crystal  symmetry  method  shear modulus [GPa]  Young's modulus [GPa]
SrY5P2S4  P-3m1  DFT (PBEsol)  56  138
MoZnGa3  R-3m  r2SCAN meta-GGA  45  114
NbMoSi4  P4/mmm  r2SCAN meta-GGA  169  395
SmHfZr4GeNbO16  P1  r2SCAN meta-GGA  59  159